Simulation summary

[r²SCAN] trigonal Rh2MgLaSi2 in #164: electron occupation of the 3p subshell per silicon atom = 2.9, Si 3p-band center vs. E_F (occupied states) = -3.32 eV
[r²SCAN] rhombohedral ordered Zr0.25Ti0.75Sb in #146: electron occupation of the 5p subshell per antimony atom = 3.6, Sb 5p-band center vs. E_F (occupied states) = -3.49 eV
[r²SCAN] rhombohedral AlCuPtBa in #160: electron occupation of the 5p subshell per barium atom = 6.0, Ba 5p-band center vs. E_F (occupied states) = -13.97 eV, electron occupation of the 5d subshell per platinum atom = 9.2, Pt 5d-band center vs. E_F (occupied states) = -3.51 eV, electron occupation of the 3d subshell per copper atom = 9.8, Cu 3d-band center vs. E_F (occupied states) = -3.06 eV
[r²SCAN] Ag2AuBi in Cmcm: electron occupation of the 6p subshell per bismuth atom = 3.5, Bi 6p-band center vs. E_F (occupied states) = -3.44 eV